Relaxed structures from a DFT study of the etch step *OH + *OH → *O + H2O(g) (H2O forming from OH and a neighbouring OH; once the site has reacted with 2 HCl) on bare bixbyite Y2O3(111)

They can include metastable forms, forms that only their symmetry keeps from distorting, and reference structures, such as a clean host or a free molecule. Many lattices were held, and may come from another functional. Learned potentials proposed many of the starting structures, and made any amorphous part.

A slab (2 Cl, 71 O and 48 Y atoms), relaxed in r2SCAN+rVV10 with the first 40 atoms held:
121
Lattice="14.9658 0 0 -7.4829 12.9608 0 0 0 22.5" pbc="T T F"
O -0.028 6.558 6
O -1.793 9.699 6
O 1.81 9.658 6
O 3.585 6.307 6.317
O -3.818 6.697 6.316
O 0.222 12.912 6.317
O 9.199 3.11 6.449
O 7.665 6.412 6.45
O 10.955 0.029 6.457
O 5.573 3.434 6.451
O 2.027 3.454 6.459
O 9.457 9.473 6.458
Y -0.003 8.639 6.75
Y 7.278 2.026 6.811
Y 9.565 5.29 6.811
Y 5.596 5.64 6.811
Y -1.866 5.791 6.893
Y 3.394 8.45 6.894
Y -1.538 11.675 6.894
Y 11.103 2.109 7.04
Y 3.754 2.286 7.041
Y 1.62 5.534 7.039
Y 7.582 8.562 7.041
Y -3.504 8.785 7.039
Y 1.873 11.597 7.039
Y 0.318 2.337 7.259
Y -5.621 11.512 7.259
Y 5.294 12.068 7.259
O 1.976 0.774 7.368
O 13.301 1.325 7.368
O 7.161 10.857 7.368
O 5.379 0.816 7.641
O 11.563 4.25 7.64
O 5.496 7.889 7.642
O -0.355 4.382 7.806
O 3.86 10.463 7.806
O -3.515 11.071 7.805
O -1.696 7.598 8.076
O 1.743 7.694 8.076
O -0.058 10.624 8.076
O 7.558 2.286 8.965
O 5.668 5.273 8.975
O 9.198 5.376 8.959
O 10.995 1.904 9.203
O 3.626 2.485 9.215
O 7.818 8.581 9.211
O 2.008 5.13 9.365
O -4.067 8.66 9.354
O -5.808 11.675 9.437
O 2.031 12.117 9.367
O 0.289 2.097 9.461
O 5.542 12.153 9.453
Y 2.136 0.888 9.796
Y 5.641 1.349 9.793
Y 13.096 1.415 9.819
Y 11.01 4.176 9.827
Y 5.844 7.457 9.813
Y 7.198 10.663 9.87
Y -0.001 4.334 10.021
Y 7.476 4.31 10.009
Y -3.77 10.778 10.013
Y 3.729 10.797 10.041
Y 9.113 1.166 10.219
Y 3.943 4.483 10.231
Y 1.833 7.265 10.22
Y 9.38 7.257 10.157
Y -2.141 7.754 10.218
Y 0.264 10.912 10.243
O 4.083 0.005 10.61
O -0.272 6.523 10.583
O 1.987 9.459 10.645
O -1.788 9.969 10.637
O -2.016 3.503 10.691
O 5.498 9.474 10.714
O 11.321 6.165 10.84
O 3.966 6.743 10.834
O 7.163 0.066 10.859
O 9.275 3.381 11.043
O 7.389 6.334 11.035
O 5.751 3.233 11.059
O 1.737 0.93 12.002
O 13.117 0.935 11.961
O 7.687 10.968 12.062
O 0.343 4.24 12.24
O 3.676 11.134 12.228
O 9.517 0.795 12.327
O 9.519 7.812 12.267
O -4.103 10.745 12.314
O 3.379 4.369 12.399
O -1.93 7.843 12.545
O 0.203 10.636 12.567
O 1.662 7.336 12.707
Y -0.313 6.318 12.772
Y -3.734 12.947 12.765
Y 2.179 9.621 12.894
Y -1.938 10.055 12.873
Y 14.754 0.075 13.02
Y -1.691 3.132 13.001
Y 3.822 6.537 13.009
Y 5.622 9.978 13.014
Y 1.845 2.836 13.133
Y 11.223 6.462 13.092
Y 0.067 12.945 13.113
Y 9.371 3.009 13.213
Y 5.426 3.339 13.23
Y 7.651 6.537 13.206
Y 9.099 9.636 13.172
Y 11.42 0.122 13.328
O -1.922 12.169 13.547
O 7.314 2.203 13.567
O -2.051 5.21 13.571
O 9.395 5.228 13.556
O 5.745 5.5 13.591
O 4.031 8.605 13.572
O 3.805 1.944 13.726
O 7.266 8.619 13.731
O 11.364 2.325 13.756
O -0.003 2.024 13.974
O 5.731 11.935 14.025
Cl -3.868 8.796 14.916
Cl 1.963 11.817 14.937
